First-principles data

HSE06 predicts that a neutral V_O center in zinc metagermanate in Pnma, no. 62 (O-rich) has a defect formation enthalpy ΔH_f of 4.46 eV.

r2SCAN predicts that a neutral Cu vacancy in Cu2B2Se3S in C2 (Cu-rich) has a defect formation enthalpy ΔH_f of -0.04 eV.

r2SCAN predicts that a neutral Tb vacancy in Tb2Ir2Be in C2/c (Tb-rich) has a defect formation enthalpy ΔH_f of 3.26 eV.

r2SCAN predicts that a neutral V_N center in Sc4TiN4 in I4/m, no. 87 (N-rich) has a defect formation enthalpy ΔH_f of 4.61 eV.

r2SCAN gives a neutral V_Si center in K2Ca2Si2O7 in P-31m, no. 162 (Si-rich) a defect formation enthalpy ΔH_f of 13.39 eV.

r2SCAN gives a neutral V_O center in Zn2ScSbO6 in R3, no. 146 (O-rich) a defect formation enthalpy ΔH_f of 3.97 eV.

r2SCAN+rVV10 gives a neutral V_S center in Bi4Sb2S9 in C2/c, no. 15 (S-rich) a defect formation enthalpy ΔH_f of 1.48 eV.

PBEsol predicts that a neutral V_O center in pyrochlore Cd2Ir2O7 (O-rich) has a defect formation enthalpy ΔH_f of 1.60 eV.

r2SCAN gives a neutral V_N center in Ti8C3N4 in C2/m, no. 12 (N-rich) a defect formation enthalpy ΔH_f of 3.15 eV.

r2SCAN gives a neutral V_Ca center in Ca2Pd2Al in C2/c, no. 15 (Ca-rich) a defect formation enthalpy ΔH_f of 2.53 eV.

r2SCAN predicts that a neutral V_O center in Sr5Nb4O15 in P-3c1, no. 165 (O-rich) has a defect formation enthalpy ΔH_f of 5.96 eV.

r2SCAN predicts that a neutral Cd vacancy in SrCd2As2 in P-3m1 (Cd-rich) has a defect formation enthalpy ΔH_f of 1.77 eV.

r2SCAN gives a neutral V_N center in LaTi2N2 in Immm, no. 71 (N-rich) a defect formation enthalpy ΔH_f of 4.67 eV.

r2SCAN gives a neutral V_N center in Zr3GeN2 in P6_3/mmc, no. 194 (N-rich) a defect formation enthalpy ΔH_f of 3.71 eV.

r2SCAN+U predicts that a neutral Va_Si center in natisite-type lithium vanadyl silicate (Si-rich) has a defect formation enthalpy ΔH_f of 7.93 eV.

r2SCAN+rVV10 predicts that a neutral V_Ag center in Ag2MgSiSe4 in I-4, no. 82 (Ag-rich) has a defect formation enthalpy ΔH_f of 0.75 eV.

r2SCAN gives a neutral N vacancy in Hf6C5N in C2/m (N-rich) a defect formation enthalpy ΔH_f of 3.63 eV.

r2SCAN predicts that a neutral Ga vacancy in YPd3Ga2 in P6/mmm (Ga-rich) has a defect formation enthalpy ΔH_f of 1.31 eV.

r2SCAN predicts that a neutral V_Ca center in CaAg2 in P6_3/mmc, no. 194 (Ca-rich) has a defect formation enthalpy ΔH_f of 0.99 eV.

r2SCAN predicts that a neutral V_Pd center in PdCu3 in R-3m, no. 166 (Pd-rich) has a defect formation enthalpy ΔH_f of 1.25 eV.

r2SCAN gives a neutral V_O center in Ba2MnB6O12 in R-3, no. 148 (O-rich) a defect formation enthalpy ΔH_f of 5.88 eV.

r2SCAN+rVV10 predicts that a neutral V_In center in Sc3In2Se6 in C2/m, no. 12 (In-rich) has a defect formation enthalpy ΔH_f of 0.50 eV.

r2SCAN predicts that a neutral V_Hf center in MgHf3Pt2 in Fd-3m, no. 227 (Hf-rich) has a defect formation enthalpy ΔH_f of 1.97 eV.

r2SCAN predicts that a neutral V_Se center in Ca2SiSe4 in Pnma, no. 62 (Se-rich) has a defect formation enthalpy ΔH_f of 2.98 eV.

r2SCAN+rVV10 gives a neutral V_Te center in Ca3Bi2Te6 in R-3m, no. 166 (Te-rich) a defect formation enthalpy ΔH_f of 2.18 eV.

r2SCAN predicts that a neutral V_Sb center in Pd4SnSb in Pnma, no. 62 (Sb-rich) has a defect formation enthalpy ΔH_f of 1.44 eV.

r2SCAN predicts that a neutral Ni vacancy in TiNi2Cu in Pmmn (Ni-rich) has a defect formation enthalpy ΔH_f of 1.72 eV.

r2SCAN gives a neutral Va_Cu center in Cu3VTe3Se in R3m, no. 160 (Cu-rich) a defect formation enthalpy ΔH_f of 0.74 eV.

r2SCAN gives a neutral V_O center in sodium indium double tungstate in P2/c, no. 13 (O-rich) a defect formation enthalpy ΔH_f of 4.32 eV.

r2SCAN gives a neutral V_N center in Hf4AlC2N in P6_3mc, no. 186 (N-rich) a defect formation enthalpy ΔH_f of 3.74 eV.

r2SCAN predicts that a neutral V_Al center in Nb2AlC MAX phase (Al-rich) has a defect formation enthalpy ΔH_f of 3.25 eV.

r2SCAN predicts that a neutral V_O center in ordered Hf0.75Zr0.25O2 in P-4m2, no. 115 (O-rich) has a defect formation enthalpy ΔH_f of 6.78 eV.